amorphous SiO2 with 1.4 × 10¹⁴ free OH groups/cm², etch step (*O)3Si(OH) + HF(g) + HF(g) → (*O)2SiF(OH) + *OH + HF(g) (HF breaking the Si-O back bond, with a second HF as the proton's relay), at the Si that starts bonded to O at 1.62, O at 1.63, O at 1.65 and O at 1.66 Å, whose 1.66 Å bond breaks, 1.45 nm² cell by RPBE//r2SCAN+rVV10 (remark: not checked against measurements; one patch of a glass that a learned potential made; one site of one small amorphous model; the surface is metastable, as it has a lower form) -> total binding energy of the two coadsorbed reactants relative to the free molecules and surface (negative if bound) -0.66 eV